Calculated properties

With HSE06, we obtain for a Ga dangling bond (backed by three As) with added OH near the interface of Al2O3 on In0.5Ga0.5As(110) (depth 1.1 Å in In<sub>0.5</sub>Ga<sub>0.5</sub>As from interface 1, upper In<sub>0.5</sub>Ga<sub>0.5</sub>As(110)/Al<sub>2</sub>O<sub>3</sub> interface) (remark: one site in one model; shallow levels aren't counted; a lower structure may be missing; the passivant also bonds to other atoms) a stable charge across the gap of In0.5Ga0.5As of 0.00 e.